Computed values

With r²SCAN + spin-orbit coupling, we obtain for C2H4AlCl4Cu [Pna21] an energy separation of the spin-split valence bands of 0.00 meV and an energy separation of the spin-split conduction bands of 0.00 meV.